Calculated properties

| formula | space group | case | functional | remark | result |
|---|---|---|---|---|---|
| wurtzite gallium(III) nitride | P6$_{3}$mc | complex formed by Ga-site Zn and Ga-site Mn, minimum-energy configuration at every charge state | HSE06 | not checked against measurements | lowest principal value of the elastic dipole (positive if it expands the crystal) (charge -1, Fermi level at the valence band top) 0.6 eV; middle principal value of the elastic dipole (positive if it expands the crystal) (charge -1, Fermi level at the valence band top) 5.7 eV; highest principal value of the elastic dipole (positive if it expands the crystal) (charge -1, Fermi level at the valence band top) 5.9 eV |
| a-InGaZnO (In:Ga:Zn = 1:4:1) | - | O atom (bonded to 1 In, 2 Ga and 1 Zn; 3.91 Å from the defect) at an O vacancy holding two H (charge 0; as two H on metals; the missing O was bonded to 1 In, 1 Ga and 1 Zn; nearest metals Ga at 1.7 Å, Zn at 2.1 Å, In at 2.3 Å, Ga at 3.3 Å and Ga at 3.7 Å) | r²SCAN | such values missed their lab check; a learned potential made the glass | quadrupole coupling C_Q of ¹⁷O 3.90 MHz; field-gradient asymmetry η 0.85 |
| Ta2C | P-3m1 | Cr migration by the vacancy mechanism, on Ta's site, paired with a vacancy of Ta | RPBE on r²SCAN geometries | not checked against measurements | solute-vacancy binding energy (positive if they attract) 0.23 eV |
| m-hafnium dioxide | - | complex formed by an interstitial H atom and a vacant Hf site, M$_{tot}$ = 1 μ_B at q = -2, M$_{tot}$ = 0 μ_B at q = -3 | DD-r²SCAN + one-dimensional multiphonon theory with HSE06 coupling | one charge is never the lowest (negative U); the carrier changes its orbital on the way; the host also self-traps holes; from an extrapolated curve; near or past the s-wave limit, so it only shows fast capture; depends on where the coupling is taken; such values missed their lab check badly, and real capture can be far faster | direct multiphonon capture cross-section at 300 K (hole capture at charge -3) 9.7e-14 cm² |
| S-doped Σ11 (113)[1$\bar{1}$0] symmetric tilt grain boundary in fcc Ag | - | A = 0.70 nm² per solute | GGA-PBEsol | the same calculation in r2SCAN missed its lab check | segregation energy from a substitutional site in bulk Ag (negative if bound) (most stable site) -0.13 eV |
| SiO$_{2}$(101) surface (α-cristobalite) bearing 4.9 OH/nm² as single silanols | - | reaction O-Mn(C5H5)* + H2 → O-MnH* + CpH (co-reactant's ligand exchange; following O-H* + MnCp2 → O-Mn(C5H5)* + CpH; the grafted Mn is bonded to one O and one OH of the surface), 1.63 nm² supercell | transition-state theory on HSE06-D3(BJ)//r²SCAN+rVV10 | r2SCAN+rVV10 missed its lab check on barriers; a lower path may exist; a second program differs on some of this step's energies; the products lie above the transition state; the reference surface isn't in its lowest form; the reference surface relaxed to a lower form | log10 of the rate of crossing the barrier in s⁻¹ (from the gas at 1 Torr, per free site, 100 °C) -10.2; log10 of the rate of crossing the barrier in s⁻¹ (from the gas at 1 Torr, per free site, 200 °C) -7.3; log10 of the rate of crossing the barrier in s⁻¹ (from the gas at 1 Torr, per free site, 300 °C) -5.4; log10 of the rate of crossing the barrier in s⁻¹ (from the gas at 1 Torr, per free site, 400 °C) -4.0 |
| initially adsorbate-free Cu(110) slab with Cl added at an areal density of 8.4 nm⁻² | - | recoil ejection of CuCl from the surface, recoil of 5.587 eV along the outward normal given to the entire CuCl group with the ligands it shares with neighbours, 7 Cu–Cu, 1 Cu–Cl and 2 Cl–Cu surface bonds, Cu 1.82 Å beneath the top atom, cell area 0.72 nm², 0 K, one trajectory | r²SCAN molecular dynamics | - | largest displacement in the slab (as the CuCl comes clear) 0.94 Å |
| a-ZrO$_{2}$/a-Al$_{2}$O$_{3}$ stack | - | O vacancy (charge 0; 4.2 Å into the amorphous ZrO2 from the interface; nearest its centre are Zr at 1.8 Å, Zr at 1.9 Å and O at 1.9 Å) in a stack | PBEsol on HSE06 geometries | atoms' shifts narrowly missed their lab check; one small model of the interface; includes a wider rearrangement of the stack | initial-state O 1s binding-energy shift caused by the defect (one atom 3.6 Å from the defect's centre) -0.33 eV; initial-state Zr 3d binding-energy shift caused by the defect (one atom 3.6 Å from the defect's centre) -0.24 eV; initial-state O 1s binding-energy shift caused by the defect (one atom 3.7 Å from the defect's centre, the 3rd highest in value of 3 sorts there) -0.43 eV; initial-state O 1s binding-energy shift caused by the defect (one atom 3.7 Å from the defect's centre, the 2nd highest in value of 3 sorts there) -0.09 eV; initial-state O 1s binding-energy shift caused by the defect (one atom 3.7 Å from the defect's centre, the highest in value of 3 sorts there) 0.24 eV |